Calculated properties

Crystal, Symmetry, System, Functional, Remark, Result
GaAl2PAs2, I-4m2, +3.6% biaxial strain in the (001) plane, GFN1-xTB (tight binding), -, atomic volume 22.8 Å³ per atom
Sc2Pd2CuAu, Amm2, -, DFT-PBEsol, without LO-TO splitting, highest phonon wavenumber at q = 0 (without LO–TO splitting) 252 cm^-1
Ca2Se3, I41md, -, HISS+SOC, -, calculated bandgap energy 1.27 eV
MgCd5Zn4Sn2, I4/mmm, -, DFT-PBEsol, -, enthalpy of formation 0.05 eV atom⁻¹
Zn4TaNbN6, C2, -, DFT-HSE06, -, atomic volume 12.4 Å³ per atom
TiFePt2, Fmmm, -, r2SCAN+rVV10, -, density of states N(E) averaged over approximately EF ± 0.4 eV 0.522 states/eV per atom; spin polarization near the Fermi level -29.39 %; largest local magnetic moment (spin contribution) 3.029 μB
CuAuSn8, C222, -, optPBE-vdW, -, atomic volume 26.1 Å³ per atom
tricalcium tungstate, C2/m, "+3% uniaxial strain along [100], other dimensions held", N12-SX, -, calculated minimum direct energy gap 4.736 eV
Sr4AgAu3P2Sb2, Imm2, -, PET-OMAD-S (machine-learned potential), -, enthalpy of formation -0.83 eV atom⁻¹
SrCa3Pb6Ga2, R3m, -, DFT-r2SCAN, -, calculated density 7.370 g/cc; average nearest-neighbor distance 3.169 Å; unit-cell parameter a 6.609 Å; lattice parameter c 28.42 Å; average nearest-neighbor distance at the 6-coordinate Pb site 3.217 Å
SrCa2Sb2, P-3m1, -, r2SCAN+SOC, -, atomic volume 36.5 Å³ per atom
InGa3P3As, Amm2, -0.5% uniaxial strain along [001], B1WC, -, calculated bandgap energy 1.81 eV